Simulation summary

- zinc blende GaP in F-43m, nearest-neighbor Cd_Ga–O_P pair, charge -1, spin 1/2, about C3v symmetry, nucleus: P with 4 Ga at 2.36 to 2.38 Å, 6.08 Å from the atom with the most spin, mean of 6 alike: HSE06 hybrid DFT (remark: this charge is never the stable one; probably depends on the cell's size; the isotropic part lacks core polarization) ³¹P A-tensor principal component of least magnitude 53.8 MHz, intermediate-magnitude principal value of the ³¹P hyperfine tensor 55.2 MHz, largest-magnitude principal value of the ³¹P hyperfine tensor 59.7 MHz
- Al substituting for In, with F added, near the a-HfO2/a-In2O3 interface, 6.7 Å into the amorphous In2O3 from interface 1: HSE06 hybrid DFT (remark: one site in one model) spin-only total magnetic moment of the supercell, charge state -1 0.00 μ_B
- diamond(100)-(2×1), with one H on each dimer atom, after replacing 4.0 H per nm² by Br, reaction H(surface) + 1/2 Br2(g) → Br(surface) + 1/2 H2(g), 1.01 nm² cell: RPBE//r2SCAN+rVV10 (remark: r2SCAN+rVV10 missed its lab check on metals) average reaction energy from zero to this coverage 0.50 eV
- tetragonal PbTiO3 in P4mm, K_i, with the pure elements as reservoirs: r2SCAN with HSE06 band edges (remark: a lower state may be missing; not checked against measurements) E_form (E_F at midgap) 2.47 eV, favoured charge state with the Fermi energy at the middle of the band gap 1 e
- amorphous indium gallium zinc oxide with an atomic ratio of In:Ga:Zn = 3:2:1, O atom (bonded to 2 In, 1 Ga and 1 Zn; 3.22 Å from the defect) at an O vacancy (charge +2; the missing O was bonded to 1 In, 2 Ga and 1 Zn; nearest metals Zn at 2.4 Å, Ga at 2.5 Å, In at 2.8 Å, Ga at 2.9 Å and Ga at 3.5 Å): LAK on r2SCAN geometries (remark: such values missed their lab check; a learned potential made the glass) NQCC C_Q for ¹⁷O -2.77 MHz
- amorphous In-Ga-Zn oxide (In:Ga:Zn = 1:3:2), O atom (bonded to 2 Ga and 2 Zn at 1.88 to 2.03 Å), defect-free, quenched sample 6: HSE06 on r2SCAN geometries (remark: such values missed their lab check; a learned potential made the glass; the sign means little, as η is near 1) NQCC C_Q for ¹⁷O 1.97 MHz
- amorphous indium gallium zinc oxide with an atomic ratio of In:Ga:Zn = 2:1:2, In atom (bonded to 4 O and 1 H; to 5 O without the defect; 1.77 Å from the defect) at interstitial H (charge -1; as H on metal; nearest metals Ga at 1.7 Å, In at 1.8 Å, Zn at 3.0 Å, In at 3.0 Å and Zn at 3.1 Å): r2SCAN meta-GGA (remark: such values missed their lab check, which had only other elements; a learned potential made the glass; usually not the lowest form at this charge; includes a lasting rearrangement of the glass) ¹¹⁵In quadrupole coupling C_Q (eQV_zz/h) 309 MHz, EFG tensor asymmetry 0.76
- shorted capacitor of wurtzite Al0.67Sc0.33N (0001) on Mo(110) and under Ti-ended TiN(111), 8 cation planes thick, ordered alloy with zigzag chains of the rarer cation, bcc Mo and rock-salt TiN strained to fit the film, abrupt single-domain model, polarized toward the top interface: r2SCAN+rVV10 (remark: not checked against measurements) mean bulk cation–anion polar displacement along the out-of-plane direction 0.50 Å
- polar orthorhombic (Pca21) HfO2 with La on 12.5% of the cation sites and compensating vacancies on 3.12% of the O sites, (001) film at +2% biaxial strain, one quasi-random Hf28La4O62 cell: r2SCAN+rVV10 (remark: the polar phase is strongly distorted) effective coordination number around La 7.1, average bond distance of La to its bonded neighbors 2.442 Å, effective coordination number around Hf 6.3, average bond distance of Hf to its bonded neighbors 2.132 Å, effective coordination number around O 3.1, average bond distance of O to its bonded neighbors 2.146 Å
- Ga-Zn-O in the amorphous phase (Ga:Zn at. ratio 2:1), O atom (bonded to 3 Ga at 1.87 to 1.95 Å), defect-free, quenched sample 4: r2SCAN meta-GGA (remark: such values missed their lab check; a learned potential made the glass) NQCC C_Q for ¹⁷O 6.37 MHz, EFG tensor asymmetry 0.34
- ZrB2 in P6/mmm, vacancy-assisted Cr migration, on Zr's site, paired with a vacancy of Zr: r2SCAN meta-GGA (remark: not checked against measurements; activation energies built on it missed their lab check) migration barrier within the (001) plane 5.17 eV, upper bound on the barrier to 3D long-range migration, E_m 8.05 eV, energy of the highest solute–vacancy exchange transition state above the lowest-energy solute–vacancy pair 3.18 eV
- amorphous InGaZnO4 with 6.9 OH per nm², band of the Si-O stretch of O bonded to Ga and Si (one mode per cell) at the reacting site before the step O-SiH2(NEt2)* + H2O → O-SiH2(OH)* + HNEt2 (earlier: SiH2(NEt2)2 binds at O-H and loses NEt2 as HNEt2), 1.2 nm² cell: DFT (PBEsol) (remark: not checked against measurements; one small patch, and a learned potential made the glass) IR band intensity per simulation cell (electric field along the surface normal) 14 km/mol
- SiH3Cl adsorbed on the Ni/Si-terminated (111) surface of NiSi at an acetylacetonate precoverage of 1.9 nm⁻², 1.54 nm² cell, acac: acetylacetonate: rev-vdW-DF2 net atoms-in-molecules (AIM) charge of the adsorbate -0.04 e, work function change upon adsorption, ΔΦ 0.14 eV, highest harmonic wavenumber of the adsorbate 2192 cm^-1
- rutile TiO2 in P42/mnm, Pt_Ti, charge -1, spin 1/2, about D2h symmetry, nucleus: O with 3 Ti at 1.95 Å, 4.55 Å from the atom with the most spin, mean of 2 alike: HSE06 hybrid DFT oxygen-17 hyperfine interaction tensor eigenvalue closest to zero 0.45 MHz, ¹⁷O principal hyperfine coupling constant (middle by magnitude) -0.60 MHz, principal component of A(¹⁷O) with the largest absolute value -3.38 MHz, core contribution to the ¹⁷O Fermi contact term -0.66 MHz
- reaction Rh(acac)(cod)* → Rh(acac)* + cod* on Rh(111) precovered with 4.5 C2H5 per nm², 1.57 nm² cell, acac: acetylacetonate, cod: 1,5-cyclooctadiene: optB88-vdW//rev-vdW-DF2 (remark: the same calculation in rev-vdW-DF2 missed its lab check on clean surfaces' barriers) barrier height from the adsorbed reactant to the transition state 2.57 eV, transition-state energy relative to the gas-phase reactant 1.49 eV
- fluorinated monoclinic ZrO2(-111), with 18.0 F per nm², reaction Zr(OCH3)3* + F* + CH3OH(g) → Zr(OCH3)4* + HF(g) at a top Zr atom (originally bonded to 6 F; already out on the surface, 6.4 Å from its lattice site), in a rebuilt form of the surface, 1.33 nm² cell: ωB97M-V//r2SCAN+rVV10 (remark: not checked against measurements; includes a rearrangement of the surface; the surface has many rebuilt forms, and lower ones may exist; the surface is metastable, as it has a lower form) reaction energy ΔE for taking up the ligand 0.24 eV
- amorphous In-Ga-Zn oxide (In:Ga:Zn = 5:1:3), Zn atom (neighbours O at 1.88, 1.89 and 2.02 Å; nearest metal Zn at 2.97 Å; 2.39 Å from the defect) at an O vacancy (charge +2; the missing O was bonded to 2 In and 2 Zn; nearest metals Zn at 2.4 Å, In at 2.6 Å, Zn at 2.6 Å, In at 2.7 Å and In at 3.3 Å): r2SCAN meta-GGA (remark: such values missed their lab check; a learned potential made the glass; includes a lasting rearrangement of the glass) zinc-67 quadrupolar coupling C_Q 49.2 MHz, EFG tensor asymmetry 0.68
- reaction Si2Cl6* → 2 SiCl3* on Si-terminated tetragonal MoSi2(112) precovered with 3.0 (Cp) per nm², 1.65 nm² cell: RPBE//rev-vdW-DF2 (remark: the surface itself rearranges; the layer rearranges into a higher form than its reference, and a lower one may exist; the search may have missed a lower arrangement of the layer; the clean surface's value is doubtful; DFT didn't follow the whole path; the clean surface's cell may differ in width; further bonds break past the saddle) change in apparent activation energy relative to the clean surface, both measured from the gas phase 2.64 eV
- BaZrO3 in Pm-3m, cubic perovskite structure, in tension along [100], other stresses relaxed: r2SCAN meta-GGA (remark: past the first instability in r2SCAN) lateral strain normal to both the tensile axis and [010] at 20% elongation -3.0 %, lateral strain normal to both the tensile axis and [010] at 22.5% elongation -3.2 %, lateral strain normal to both the tensile axis and [010] at 25% elongation -3.4 %, lateral strain normal to both the tensile axis and [010] at 27.5% elongation -3.7 %
- orthorhombic Pca2₁ ZrO2, clamped to the polar phase's (011) plane at -3% biaxial strain, in its own lowest orientation: HSE06 on r2SCAN+rVV10 geometries (remark: not checked against measurements) HOMO energy relative to the polar Pca2_1 film, anion-aligned 0.00 eV, lowest unoccupied level relative to that of the polar Pca21 film, aligned at the anions 0.00 eV
- aqueous conversion of [Cd(C6H5O2)(H2O)4]⁺ (distorted octahedral, singlet, ligand bound by 1 phenolic O and 1 phenolic OH, protonated at coordinated phenolic O) to [Cd(C6H5O2)(H2O)3]⁺ (trigonal bipyramidal, singlet, ligand bound by 1 phenolic O and 1 phenolic OH, protonated at coordinated phenolic O), balanced by liquid water; ligand, in any protonation state: catecholate: PBE0-D3(BJ)/SMD//B3LYP-D4 with no outer waters (remark: not checked against measurements) ΔG° at 25 °C 6.2 kJ mol⁻¹
- β-Si3N4(0001) (NH2: 6.0/nm², NH: 6.0/nm²), reaction N-GaMe2* + N2H4 → N-GaMe(NHNH2)* + CH4 (co-reactant's ligand exchange; following N-H* + GaMe3 → N-GaMe2* + CH4; the grafted Ga is bonded to one N and one NH2 of the surface), 1.50 nm² cell: transition-state theory on r2SCAN+rVV10 (remark: this method missed its lab check on barriers) log10 of the first-order rate constant in s⁻¹ for barrier crossing from the adsorbed state at 100 °C -5.2, log10 of the first-order rate constant in s⁻¹ for barrier crossing from the adsorbed state at 200 °C -1.3, log10 of the first-order rate constant in s⁻¹ for barrier crossing from the adsorbed state at 300 °C 1.2, log10 of the first-order rate constant in s⁻¹ for barrier crossing from the adsorbed state at 400 °C 3.0
- Fe-substituted AlN in the zinc blende structure, with a Fe cation site fraction of 8.33%, stress-free, one quasi-random Al44Fe4N48 cell: r2SCAN meta-GGA (remark: not checked against measurements) energy referenced to the wurtzite polymorph 44.6 meV per formula unit
- am-Ga2O3, O atom (of a hydroxyl; neighbours Ga at 1.92 Å (which has 5 O), Ga at 1.96 Å (3 O); H at 0.976 Å; 0.98 Å from the defect) at interstitial H (charge -1; as a hydroxyl; nearest metals Ga at 2.4 Å, Ga at 2.5 Å, Ga at 2.7 Å, Ga at 2.9 Å and Ga at 3.2 Å): HSE06 on r2SCAN geometries (remark: such values missed their lab check; a learned potential made the glass; metals trap two of the electrons; includes a lasting rearrangement of the glass; the sign means little, as η is near 1) NQCC C_Q for ¹⁷O 6.40 MHz, EFG tensor asymmetry 0.83
- hexagonal La2O3 in P-3m1, Mn on La's site, charge +1, spin 3/2, about Cs symmetry, nucleus: O with 1 Mn at 1.83 Å and 3 La at 2.54 to 2.61 Å, 1.83 Å from the atom with the most spin: r2SCAN on HSE06 geometries (remark: this charge is never the stable one; in a test radical the isotropic part was over 25% off the all-electron value) isotropic ¹⁷O hyperfine constant A_iso -12.6 MHz, anisotropic part b of the ¹⁷O hyperfine interaction (A∥ = a_iso + 2b) 3.99 MHz
- one Pb atom on free-standing monolayer 1H-MoTe2 with one Mo vacancy: r2SCAN+rVV10 (remark: not checked against measurements; a trap on the path costs more to leave; leaving the opening costs more) through-plane migration barrier across the sheet from the landing site 1.02 eV
- 4H-SiC in P63mc, vanadium (V, which isn't a vacancy) on Si's site next to a vacancy of Si, on the hexagonal site of Si and the quasi-cubic site of Si, net spin 1 μB at charge 0 and 2 μB at charge -1: HISS (remark: the same atoms are lower as another defect; the spin is unsure; may be a broken-symmetry spin state; such values missed their lab check) structural relaxation energy of the q = 0 state from the atomic positions of the q = -1 state 0.31 eV, HR factor, q = 0, starting at the q = -1 geometry 4.6, ħω_eff, charge state q = 0, along the 0/-1 configuration coordinate 56 meV, structural relaxation energy of the q = -1 state from the atomic positions of the q = 0 state 0.30 eV, HR factor, q = -1, starting at the q = 0 geometry 4.7, ħω_eff, charge state q = -1, along the 0/-1 configuration coordinate 53 meV
- F-terminated monoclinic HfO2(001) (7.6 bridging F/nm²), F atom (bonded to Hf of the surface; F-surface Hf 1.90 Å) of reacted NF3 (split into NO (with O from the slab, with no bond to the surface) and 3 × F (on Hf)), coverage 0.95 per nm²: HSE06 ΔSCF on r2SCAN+rVV10 geometries (remark: not checked against measurements; one of several forms of this termination; the surface is metastable, as it has a lower form; other products may be lower) F 1s BE shift (reference: F attached to N in NF3 vapor) -5.15 eV
- GaN(10-10) slab with a single H adsorbed on every top-layer N and a single NH2 on every top-layer Ga, band of the Hf-N stretch of NH bonded to Ga and Hf (mixed with the Ga-N stretch of NH bonded to Ga and Hf; one mode per cell) at the reacting site after the step N-H* + HfCl4 → N-HfCl3* + HCl, 1.0 nm² cell: rev-vdW-DF2 (remark: the product may have lower forms) mean bond distance of the stretching bonds 1.957 Å
- V_O near the a-La2O3/a-HfO2 interface, 4.9 Å into the amorphous La2O3 from interface 1, at a site bonded to 4 La: TASK (remark: one site in one model; the glass itself may hold the carrier; the same calculation in HSE06 missed its lab check) (0/-1) charge transition level above the VBM of amorphous La2O3 3.86 eV, (-1/-2) charge transition level above the VBM of amorphous La2O3 4.22 eV
- ZnO (wurtzite), La content 12.5% of cation sites, compensating cation vacancies 6.25% of cation sites, stress-free, one quasi-random Zn39La6O48 cell, uniform polarization reversal through the layered hexagonal structure: r2SCAN+rVV10 (remark: not checked against measurements) switching barrier E_b 139.8 meV per formula unit, energy of the polarization-reversed state with respect to the starting state, for a fixed dopant arrangement 23.5 meV per formula unit, switched charge density along c divided by two (P_s) 83.7 μC/cm2
- tetragonal (P42/nmc) Hf0.5Zr0.5O2 with Sr on 3.12% of the cation sites and Ta on 6.25% of the cation sites, stress-free, one quasi-random Zr15Hf14Ta2SrO64 cell: r2SCAN meta-GGA (remark: not checked against measurements; the tetragonal cell is distorted, and is tetragonal only on average) calculated band-gap energy (counting any defect levels) 4.20 eV